With PBE+D3(BJ), we obtain for VSnS4 [#164] (+1% uniaxial deformation along [1-100]) a mean atomic volume of 19.7 Å3/atom. With GW (G0W0@LDA), we obtain for ZrPI [#156] a calculated electronic band gap of 2.09 eV. With GGA-PBEsol, we obtain for lithium hexachloroniobate [#148] a K_0 of 14 GPa. With GGA-PBE, we obtain for GaAlS3 [#155] (remark: doubtful) an electron effective mass m* of 0.45 m_0. Calculations on TaSiC2 [#160] (-0.8% uniaxial deformation along [1-100]) with r²SCAN yield a mean atomic volume of 12.2 Å3/atom. Calculations on ordered W0.75Mo0.25Si2 [#12] with PET-OMat-S (machine-learned potential) yield a mean atomic volume of 13.7 Å3/atom. With LDA, we obtain for SnBi4Te7 [P-3m1] (+0.75% biaxial strain in the (0001) plane) a mean atomic volume of 32.9 Å3/atom. With GGA-PBEsol, we obtain for a sheet of PbSeO3 (+1.5% biaxial strain in its plane) an electron effective mass m* of 1.03 m_0.